[r2SCAN] monoclinic Li3TaO4 (11-1) (P2/c, monoclinic), terminated by Li2O over LiO, 2 O, LiTa, 2 O, Ta and LiO: filled surface states above valence top = 0.20 eV, tensile surface stress averaged over directions = 1.1 N/m
[r²SCAN+rVV10 with HSE06 band edges] HgCd2S3 (Cmc21), Li on Hg's site, in the growth that favours it most (remark: further charges may be stable): formation energy with Fermi level in mid gap = 0.33 eV
[r²SCAN with HSE06 band edges] brannerite-type CdV2O6 (C2/m), F on O's site, site 4i at 0.33 0 0.87, in the growth that favours it most (remark: further charges may be stable): formation energy with Fermi level at valence band top (charge +1) = -2.23 eV, formation energy with Fermi level at valence band top (charge 0) = 0.13 eV
[r²SCAN+rVV10 with HSE06 band edges] orthorhombic MgHg2S3 (Imm2, orthorhombic), point defect Li(Hg), under the most favorable growth conditions for the defect (remark: further charges may be stable): formation energy with Fermi level at valence band top (charge +1) = 1.03 eV, formation energy with Fermi level at valence band top (charge -1) = 1.10 eV
[r²SCAN+U] rhombohedral NiSb3(PO4)6 (0001) (R3, rhombohedral), terminated by Sb over 3 O, from the bulk band edges: electron affinity = 6.72 eV
[HSE06] orthorhombic LiSi2N3 (Cmc2_1, orthorhombic), point defect N(Si): transition level above valence band (-2/-3) = 4.17 eV, transition level below conduction band (-2/-3) = 2.34 eV
[HSE06] Cd2GeSiAs4 (I-4), (110) surface, ending in As over CdSi, from the bulk band edges: electron affinity = 4.24 eV
[r2SCAN] Fe0.75Cu2.25Sn (P6_3/mmc, hexagonal), random alloy: formation energy = 0.10 eV/atom
[r2SCAN] YWN2 (Pnma), (001) surface, ending in N over W: surface energy = 2.13 J/m2
[HSE06] orthorhombic TlAgTe (Pnma, orthorhombic), point defect Ag(i): transition level above valence band (+1/0) = 1.08 eV, transition level below conduction band (+1/0) = 0.00 eV
[r2SCAN] monoclinic La5Pt2 (110) (C2/c, monoclinic), terminated by La over LaPt: work function = 2.67 eV
[r2SCAN] LaCu0.75Rh0.25Ge2 (Cmcm, orthorhombic), random alloy: volume = 20.2 Å³/atom